Simulation summary

Formula & Space group & Functional & Theoretical onset above band gap [eV] & Onset of direct absorption at 10 per μm [eV] & Direct absorption at 589 nm [per μm] & Efficiency of an ideal solar cell 0.5 μm thick by direct absorption [%] \\
\hline
monoclinic CeK2Se4Sr & P2/m, No. 10 & r²SCAN+rVV10 shifted to the HSE06 gap & 0.40 & 2.52 & 1.2 & 16.4 \\
orthorhombic S3Sr & Aea2, No. 41 & r²SCAN+rVV10 shifted to the HSE06 gap & 0.43 & 3.36 & 0.42 & 14.1 \\